Computed values

## MoPt5Cu4 [P4/mmm]
PET-OMat-S (machine-learned potential) results
isotropic shear modulus μ (Hill approximation): 71.01 GPa
isotropic Young's modulus in the Voigt–Reuss–Hill (VRH) scheme: 190.0 GPa
elastic modulus C$_{11}$: 321.2 GPa
elastic modulus C$_{12}$: 122.2 GPa
elastic modulus C$_{13}$: 166.0 GPa
elastic modulus C$_{33}$: 219.5 GPa

## Pt$_4$Ge [P$\bar{1}$, no. 2]
PET-OMat-S (machine-learned potential) results
isotropic shear modulus μ (Hill approximation): 32.20 GPa
isotropic Young's modulus in the Voigt–Reuss–Hill (VRH) scheme: 91.74 GPa
Voigt-Reuss-Hill Poisson ratio ν$_{VRH}$: 0.425
longitudinal wave speed c$_L$ in a polycrystal: 3.689 km s⁻¹
aggregate shear-wave velocity V$_S$: 1.335 km s⁻¹
Debye temperature (elastic): 180.4 K

## rock-salt RbH [Fm-3m]
WC results
isotropic shear modulus μ (Hill approximation): 7.86 GPa
elastic modulus C$_{12}$: 3.24 GPa
elastic modulus C$_{44}$: 6.32 GPa
Voigt-Reuss-Hill Poisson ratio ν$_{VRH}$: 0.200

## Fe$_6$CoPd$_2$Ni$_3$ [P4mm, no. 99]
PET-OMat-S (machine-learned potential) results
isotropic shear modulus μ (Hill approximation): 72.68 GPa
isotropic Young's modulus in the Voigt–Reuss–Hill (VRH) scheme: 187.9 GPa
elastic modulus C$_{11}$: 267.3 GPa
elastic modulus C$_{12}$: 44.43 GPa
elastic modulus C$_{13}$: 133.6 GPa
elastic modulus C$_{33}$: 207.1 GPa

## La$_4$In$_2$O [I4/mmm, no. 139]
MACE-MPA-0 (machine-learned potential) results
isotropic shear modulus μ (Hill approximation): 20.88 GPa
isotropic Young's modulus in the Voigt–Reuss–Hill (VRH) scheme: 55.20 GPa
elastic modulus C$_{11}$: 86.84 GPa
elastic modulus C$_{12}$: 36.69 GPa
elastic modulus C$_{13}$: 35.07 GPa
elastic modulus C$_{33}$: 77.94 GPa

## MnNi$_2$Mg$_3$ [P4/mmm, no. 123]
MACE-MPA-0 (machine-learned potential) results
remark: not the ground state
isotropic shear modulus μ (Hill approximation): 33.01 GPa
isotropic Young's modulus in the Voigt–Reuss–Hill (VRH) scheme: 85.31 GPa
elastic modulus C$_{11}$: 99.55 GPa
elastic modulus C$_{12}$: 45.09 GPa
elastic modulus C$_{13}$: 62.30 GPa
elastic modulus C$_{33}$: 78.37 GPa

## Al$_4$P$_3$Bi [I$\bar{4}$2m, no. 121], lattice parameters set to Ga$_4$P$_3$Bi values
DFT (PBEsol) results
isotropic shear modulus μ (Hill approximation): 38.61 GPa
isotropic Young's modulus in the Voigt–Reuss–Hill (VRH) scheme: 99.34 GPa
elastic modulus C$_{11}$: 112.7 GPa
elastic modulus C$_{12}$: 59.97 GPa
elastic modulus C$_{13}$: 60.44 GPa

## Cs$_2$PuO$_2$F$_4$ [C2/m, no. 12]
SevenNet-0 (machine-learned potential) results
isotropic shear modulus μ (Hill approximation): 8.73 GPa
isotropic Young's modulus in the Voigt–Reuss–Hill (VRH) scheme: 22.99 GPa
Voigt-Reuss-Hill Poisson ratio ν$_{VRH}$: 0.316
longitudinal wave speed c$_L$ in a polycrystal: 2.466 km s⁻¹
aggregate shear-wave velocity V$_S$: 1.278 km s⁻¹
Debye temperature (elastic): 153.6 K

## Cd$_2$Cu$_4$S$_5$Se [P3m1, no. 156]
PET-OMat-S (machine-learned potential) results
isotropic shear modulus μ (Hill approximation): 14.27 GPa
isotropic Young's modulus in the Voigt–Reuss–Hill (VRH) scheme: 39.94 GPa
elastic modulus C$_{11}$: 88.12 GPa
elastic modulus C$_{12}$: 58.61 GPa
elastic modulus C$_{13}$: 47.99 GPa
elastic modulus C$_{33}$: 113.1 GPa

## Cs$_2$Sr$_2$PAs [P4mm, no. 99]
PET-OMAD-S (machine-learned potential) results
isotropic shear modulus μ (Hill approximation): 8.32 GPa
isotropic Young's modulus in the Voigt–Reuss–Hill (VRH) scheme: 21.82 GPa
elastic modulus C$_{11}$: 36.77 GPa
elastic modulus C$_{12}$: 6.41 GPa
elastic modulus C$_{13}$: 13.24 GPa
elastic modulus C$_{33}$: 33.99 GPa

## Y$_2$ScIrIn$_3$Sn$_2$ [Amm2, no. 38]
SevenNet-0 (machine-learned potential) results
remark: doubtful: it relaxed to a cell whose proportions differ from the given one's by over 8%
isotropic shear modulus μ (Hill approximation): 9.47 GPa
isotropic Young's modulus in the Voigt–Reuss–Hill (VRH) scheme: 26.97 GPa
Voigt-Reuss-Hill Poisson ratio ν$_{VRH}$: 0.424
longitudinal wave speed c$_L$ in a polycrystal: 3.087 km s⁻¹
aggregate shear-wave velocity V$_S$: 1.122 km s⁻¹
Debye temperature (elastic): 130.7 K

## NaBaP [F$\bar{4}$3m, no. 216]
DFT (PBEsol) results
isotropic shear modulus μ (Hill approximation): 12.42 GPa
isotropic Young's modulus in the Voigt–Reuss–Hill (VRH) scheme: 32.84 GPa
elastic modulus C$_{11}$: 58.67 GPa
elastic modulus C$_{12}$: 16.74 GPa
elastic modulus C$_{44}$: 8.63 GPa

## TaVO$_4$ [Pmc2$_1$, no. 26]
MACE-MPA-0 (machine-learned potential) results
isotropic shear modulus μ (Hill approximation): 43.54 GPa
isotropic Young's modulus in the Voigt–Reuss–Hill (VRH) scheme: 113.8 GPa
Voigt-Reuss-Hill Poisson ratio ν$_{VRH}$: 0.307
longitudinal wave speed c$_L$ in a polycrystal: 4.944 km s⁻¹
aggregate shear-wave velocity V$_S$: 2.609 km s⁻¹
Debye temperature (elastic): 371.2 K

## BaSrSe2O8 [P-3m1]
DFT (LDA) results
isotropic shear modulus μ (Hill approximation): 16.59 GPa
isotropic Young's modulus in the Voigt–Reuss–Hill (VRH) scheme: 45.70 GPa
elastic modulus C$_{11}$: 87.17 GPa
elastic modulus C$_{12}$: 52.66 GPa
elastic modulus C$_{13}$: 45.46 GPa

## Li$_2$Ba$_7$Cd$_2$P$_{12}$O$_{40}$ [P$\bar{1}$, no. 2]
DFT (PBEsol) results
isotropic shear modulus μ (Hill approximation): 23.14 GPa
isotropic Young's modulus in the Voigt–Reuss–Hill (VRH) scheme: 57.99 GPa
Voigt-Reuss-Hill Poisson ratio ν$_{VRH}$: 0.253
longitudinal wave speed c$_L$ in a polycrystal: 4.129 km s⁻¹
aggregate shear-wave velocity V$_S$: 2.374 km s⁻¹

## Mo$_4$Ru$_5$Ag [C2/m, no. 12]
PET-MAD-S 1.6 (machine-learned potential) results
isotropic shear modulus μ (Hill approximation): 106.2 GPa
isotropic Young's modulus in the Voigt–Reuss–Hill (VRH) scheme: 277.1 GPa
Voigt-Reuss-Hill Poisson ratio ν$_{VRH}$: 0.305
longitudinal wave speed c$_L$ in a polycrystal: 5.788 km s⁻¹
aggregate shear-wave velocity V$_S$: 3.066 km s⁻¹
Debye temperature (elastic): 416.9 K

## LiTiPb$_2$O$_6$ [R3, no. 146]
SevenNet-0 (machine-learned potential) results
isotropic shear modulus μ (Hill approximation): 37.29 GPa
isotropic Young's modulus in the Voigt–Reuss–Hill (VRH) scheme: 89.96 GPa
elastic modulus C$_{11}$: 156.4 GPa
elastic modulus C$_{12}$: 68.11 GPa
elastic modulus C$_{13}$: 15.35 GPa
elastic modulus C$_{33}$: 48.41 GPa

## In$_5$GaSb$_3$As$_3$ [Cm, no. 8]
MACE-MPA-0 (machine-learned potential) results
isotropic shear modulus μ (Hill approximation): 19.30 GPa
isotropic Young's modulus in the Voigt–Reuss–Hill (VRH) scheme: 50.67 GPa
Voigt-Reuss-Hill Poisson ratio ν$_{VRH}$: 0.313
Vickers hardness (empirical model): 2.914 GPa
longitudinal wave speed c$_L$ in a polycrystal: 3.636 km s⁻¹
aggregate shear-wave velocity V$_S$: 1.898 km s⁻¹

## Y$_3$Sb$_2$Te [P$\bar{3}$m1, no. 164]
MACE-MPA-0 (machine-learned potential) results
isotropic shear modulus μ (Hill approximation): 33.37 GPa
isotropic Young's modulus in the Voigt–Reuss–Hill (VRH) scheme: 83.79 GPa
elastic modulus C$_{11}$: 99.91 GPa
elastic modulus C$_{12}$: 30.12 GPa
elastic modulus C$_{13}$: 42.85 GPa
elastic modulus C$_{33}$: 82.97 GPa

## V$_3$CuN [Pm$\bar{3}$m, no. 221]
PET-OMat-S (machine-learned potential) results
isotropic shear modulus μ (Hill approximation): 55.17 GPa
isotropic Young's modulus in the Voigt–Reuss–Hill (VRH) scheme: 152.3 GPa
elastic modulus C$_{11}$: 356.2 GPa
elastic modulus C$_{12}$: 138.9 GPa
elastic modulus C$_{44}$: 33.77 GPa
Voigt-Reuss-Hill Poisson ratio ν$_{VRH}$: 0.380

## Ag2ZrCl6 [R-3]
r2SCAN+D3(BJ) results
isotropic shear modulus μ (Hill approximation): 7.29 GPa
isotropic Young's modulus in the Voigt–Reuss–Hill (VRH) scheme: 19.82 GPa
elastic modulus C$_{11}$: 33.30 GPa
elastic modulus C$_{12}$: 21.24 GPa
elastic modulus C$_{13}$: 16.83 GPa

## Na$_2$AlCoO$_4$ [P2/m, no. 10]
MACE-MPA-0 (machine-learned potential) results
isotropic shear modulus μ (Hill approximation): 68.74 GPa
isotropic Young's modulus in the Voigt–Reuss–Hill (VRH) scheme: 164.8 GPa
highest Γ-point phonon frequency of the simulation cell: 525.4 cm-1
Voigt-Reuss-Hill Poisson ratio ν$_{VRH}$: 0.199
longitudinal wave speed c$_L$ in a polycrystal: 6.684 km s⁻¹
aggregate shear-wave velocity V$_S$: 4.099 km s⁻¹

## CuIn$_2$SbSe$_2$ [I$\bar{4}$m2, no. 119], lattice parameters set to CuIn$_2$AsSe$_2$ values
DFT (PBEsol) results
isotropic shear modulus μ (Hill approximation): 17.20 GPa
isotropic Young's modulus in the Voigt–Reuss–Hill (VRH) scheme: 47.98 GPa
elastic modulus C$_{11}$: 111.7 GPa
elastic modulus C$_{12}$: 51.91 GPa
elastic modulus C$_{13}$: 68.01 GPa
elastic modulus C$_{33}$: 86.84 GPa

## Mo8Ru [I4/mmm]
SevenNet-0 (machine-learned potential) results
isotropic shear modulus μ (Hill approximation): 26.78 GPa
isotropic Young's modulus in the Voigt–Reuss–Hill (VRH) scheme: 77.64 GPa
elastic modulus C$_{11}$: 306.4 GPa
elastic modulus C$_{12}$: 230.7 GPa
elastic modulus C$_{13}$: 231.5 GPa
elastic modulus C$_{33}$: 311.9 GPa

## Mg$_4$HgS$_2$Te$_3$ [Cm, no. 8]
MACE-MPA-0 (machine-learned potential) results
isotropic shear modulus μ (Hill approximation): 15.22 GPa
isotropic Young's modulus in the Voigt–Reuss–Hill (VRH) scheme: 40.47 GPa
Voigt-Reuss-Hill Poisson ratio ν$_{VRH}$: 0.329
longitudinal wave speed c$_L$ in a polycrystal: 3.836 km s⁻¹
aggregate shear-wave velocity V$_S$: 1.936 km s⁻¹
Debye temperature (elastic): 207.0 K

## CoNi3 [Pmmn]
SevenNet-l3i5 (machine-learned potential) results
isotropic shear modulus μ (Hill approximation): 91.72 GPa
isotropic Young's modulus in the Voigt–Reuss–Hill (VRH) scheme: 241.3 GPa
Voigt-Reuss-Hill Poisson ratio ν$_{VRH}$: 0.316
longitudinal wave speed c$_L$ in a polycrystal: 6.155 km s⁻¹
aggregate shear-wave velocity V$_S$: 3.195 km s⁻¹
Debye temperature (elastic): 480.8 K

## CrPt$_5$ [Cmmm, no. 65]
PET-OMat-S (machine-learned potential) results
isotropic shear modulus μ (Hill approximation): 78.51 GPa
isotropic Young's modulus in the Voigt–Reuss–Hill (VRH) scheme: 210.5 GPa
Voigt-Reuss-Hill Poisson ratio ν$_{VRH}$: 0.340
longitudinal wave speed c$_L$ in a polycrystal: 4.147 km s⁻¹
aggregate shear-wave velocity V$_S$: 2.040 km s⁻¹
Debye temperature (elastic): 276.1 K

## YCd$_2$ [Cmcm, no. 63]
MACE-MPA-0 (machine-learned potential) results
isotropic shear modulus μ (Hill approximation): 21.40 GPa
isotropic Young's modulus in the Voigt–Reuss–Hill (VRH) scheme: 56.23 GPa
Voigt-Reuss-Hill Poisson ratio ν$_{VRH}$: 0.314
longitudinal wave speed c$_L$ in a polycrystal: 3.345 km s⁻¹
aggregate shear-wave velocity V$_S$: 1.743 km s⁻¹
Debye temperature (elastic): 199.5 K

## Sn$_3$Cd$_3$Se$_5$Te [P3m1, no. 156]
MACE-MPA-0 (machine-learned potential) results
isotropic shear modulus μ (Hill approximation): 17.25 GPa
isotropic Young's modulus in the Voigt–Reuss–Hill (VRH) scheme: 46.14 GPa
elastic modulus C$_{11}$: 68.73 GPa
elastic modulus C$_{12}$: 36.74 GPa
elastic modulus C$_{13}$: 36.56 GPa
elastic modulus C$_{33}$: 67.37 GPa

## La$_2$FeIr$_4$Si$_3$ [P$\bar{4}$m2, no. 115]
PET-OMat-S (machine-learned potential) results
remark: not the ground state
isotropic shear modulus μ (Hill approximation): 62.18 GPa
isotropic Young's modulus in the Voigt–Reuss–Hill (VRH) scheme: 164.0 GPa
elastic modulus C$_{11}$: 222.2 GPa
elastic modulus C$_{12}$: 114.8 GPa
elastic modulus C$_{13}$: 115.4 GPa
elastic modulus C$_{33}$: 219.7 GPa

## SrMn$_2$Te$_3$ [P$\bar{3}$m1, no. 164]
PET-OMat-S (machine-learned potential) results
remark: not the ground state
isotropic shear modulus μ (Hill approximation): 21.16 GPa
isotropic Young's modulus in the Voigt–Reuss–Hill (VRH) scheme: 54.17 GPa
elastic modulus C$_{11}$: 66.66 GPa
elastic modulus C$_{12}$: 27.14 GPa
elastic modulus C$_{13}$: 27.64 GPa
elastic modulus C$_{33}$: 71.00 GPa

## ZnAlGaSe$_2$Te$_2$ [C2, no. 5]
PET-OMat-S (machine-learned potential) results
isotropic shear modulus μ (Hill approximation): 21.31 GPa
isotropic Young's modulus in the Voigt–Reuss–Hill (VRH) scheme: 52.64 GPa
Voigt-Reuss-Hill Poisson ratio ν$_{VRH}$: 0.235
longitudinal wave speed c$_L$ in a polycrystal: 3.579 km s⁻¹
aggregate shear-wave velocity V$_S$: 2.107 km s⁻¹
Debye temperature (elastic): 227.8 K